{"formula": "LaPt4Zn", "sg": "No. 65", "xc": "r2SCAN meta-GGA", "electrons per atom (filled shells, La 5d)": 2.1, "band centre from the Fermi level (filled shells, La 5d) [eV]": -3.31, "electrons per atom (filled shells, La 4f)": 0.2, "band centre from the Fermi level (filled shells, La 4f) [eV]": -2.22, "electrons per atom (filled shells, Pt 5d)": 9.0, "band centre from the Fermi level (filled shells, Pt 5d) [eV]": -3.11}
{"formula": "Mg5Ga", "sg": "No. 187", "xc": "r2SCAN meta-GGA", "electrons per atom (filled shells, Ga 4s)": 1.6, "band centre from the Fermi level (filled shells, Ga 4s) [eV]": -5.74, "electrons per atom (filled shells, Ga 4p)": 2.7, "band centre from the Fermi level (filled shells, Ga 4p) [eV]": -3.03}
{"formula": "LaZrTaN3", "sg": "P21/m", "xc": "r2SCAN meta-GGA", "electrons per atom (filled shells, La 5d)": 1.7, "band centre from the Fermi level (filled shells, La 5d) [eV]": -3.50, "electrons per atom (filled shells, La 4f)": 0.3, "band centre from the Fermi level (filled shells, La 4f) [eV]": -2.54, "electrons per atom (filled shells, Zr 4d)": 2.3, "band centre from the Fermi level (filled shells, Zr 4d) [eV]": -3.56}
{"formula": "Na2YPaTe4", "sg": "No. 10", "xc": "r²SCAN+rVV10", "electrons per atom (filled shells, Y 4d)": 1.9, "electrons per atom (filled shells, Pa 6d)": 2.5, "electrons per atom (filled shells, Pa 5f)": 1.9, "band centre from the Fermi level (filled shells, Pa 5f) [eV]": -0.83, "electrons per atom (filled shells, Te 5s)": 1.7, "band centre from the Fermi level (filled shells, Te 5s) [eV]": -11.75}
{"formula": "Gd2Al", "sg": "No. 62", "xc": "r2SCAN meta-GGA", "electrons per atom (filled shells, Gd 5d)": 2.2, "band centre from the Fermi level (filled shells, Gd 5d) [eV]": -1.29, "electrons per atom (filled shells, Gd 4f)": 7.0, "band centre from the Fermi level (filled shells, Gd 4f) [eV]": -5.27, "electrons per atom (filled shells, Al 3p)": 2.3, "band centre from the Fermi level (filled shells, Al 3p) [eV]": -1.23}
{"formula": "Cs2KP", "sg": "No. 194", "xc": "r²SCAN+rVV10", "electrons per atom (filled shells, Cs 5p)": 5.9, "band centre from the valence band top (filled shells, Cs 5p) [eV]": -9.94, "electrons per atom (filled shells, K 3p)": 6.0, "band centre from the valence band top (filled shells, K 3p) [eV]": -14.91, "electrons per atom (filled shells, P 3p)": 4.8, "band centre from the valence band top (filled shells, P 3p) [eV]": -0.37}
{"formula": "Sr2Mg16Zn", "sg": "No. 160", "xc": "r2SCAN meta-GGA", "electrons per atom (filled shells, Zn 3d)": 10, "band centre from the Fermi level (filled shells, Zn 3d) [eV]": -7.14}
{"formula": "Pd2Zn3Al2", "sg": "No. 12", "xc": "r2SCAN meta-GGA", "electrons per atom (filled shells, Pd 4d)": 9.4, "band centre from the Fermi level (filled shells, Pd 4d) [eV]": -4.16, "electrons per atom (filled shells, Zn 3d)": 10, "band centre from the Fermi level (filled shells, Zn 3d) [eV]": -8.08, "electrons per atom (filled shells, Al 3p)": 2.6, "band centre from the Fermi level (filled shells, Al 3p) [eV]": -4.36}